PBEsol gives the P21/c monoclinic phase of HfO2 with Gd dopants at 12.5% of cation sites and charge-neutralizing O vacancies at 3.12% of sites (in-plane cell vectors of the polar phase's (001) plane scaled by 0% biaxial strain, own orientation of lowest energy, one special quasi-random Hf28Gd4O62 cell) (remark: not checked against measurements) a pseudocubic lattice parameter, shortest axis of 5.063 Å, a second-longest pseudocubic lattice parameter of 5.250 Å and a longest cell edge in the pseudocubic setting of 5.307 Å. ωB97X-D3(BJ) gives the complex of PtHF5 with AlH2F formed when PtF6 and AlH3 exchange ligands in the gas phase (multiplicity = 3) an Al-F bond distance (bond that forms during the reaction) of 1.65 Å and a MBO of the Al–F bond that forms in the reaction of 1.12. rev-vdW-DF2 gives O3(ads) on clean Pt(111) (coverage 0.94 per nm², reacted: split into O2 (on Pt) and O (on Pt), 1 O-O bond opened) (remark: the same calculation in r2SCAN+rVV10 missed its lab check; other products may be lower) an energy of reactive adsorption from the gas phase, negative for exothermic adsorption of -3.35 eV. r²SCAN molecular dynamics predicts that the recoil ejection of O from the surface of (110)-oriented tungsten with 3.5 × 10¹⁴ oxygen atoms/cm² added to its bare surface (7.79 eV O recoil perpendicular to and away from the surface, outermost site, 3 O–W surface bonds, cell area 0.85 nm², 0 K, one run) has an elevation of O relative to its starting height at an elapsed time of 5.76 fs of 0.54 Å, an elevation of O relative to its starting height at an elapsed time of 12.8 fs of 1.06 Å, an elevation of O relative to its starting height at an elapsed time of 22.95 fs of 1.58 Å, an elevation of O relative to its starting height at an elapsed time of 34.67 fs of 2.02 Å, an elevation of O relative to its starting height at an elapsed time of 52.25 fs of 2.53 Å and an elevation of O relative to its starting height at an elapsed time of 73.25 fs of 3.03 Å.